α-cristobalite SiO2(101) with a single-silanol density of 4.9 nm⁻², band of the O-H stretch of weakly hydrogen-bonded OH bonded to Si (the higher in wavenumber of 2 such; 2 modes per cell) at the reacting site before the step O-H* + Hf(NEtMe)4 → O-Hf(NEtMe)3* + HNEtMe, in-plane cell area of 1.6 nm²; r2SCAN+rVV10; mean length of the stretching bonds: 0.964 Å; Cartesian force constant between the bond's two atoms (along the bond): 48.9 eV/Å²; hydrogen-bond length from H to O: 2.55 Å